First-principles data

With DFT (PBE), we obtain for a neutral Sb antisite on the As site (Sb_As) (site 1 of 5) in In4Ga2As5Sb [P3m1] (36-atom cell, from the pure elements) an E_f of 0.17 eV.
Calculations on a neutral Zr antisite on the Hf site (Zr_Hf) in ordered Hf0.5Zr0.5W2 [F-43m] (24-atom cell, from the pure elements) with SevenNet-0 (machine-learned potential) yield an E_f of 0.11 eV.
Calculations on a neutral vacant W site (Va_W) (next to 8 Ge and 2 Si) in WGeSi [Cm] (36-atom cell, from the pure elements) with DFT (PBEsol) yield an E_f of 1.78 eV.
With r2SCAN meta-GGA, we obtain for a neutral N interstitial in YSc3AlN5 [Cm] (30-atom cell, from the pure elements) an E_f of 1.82 eV.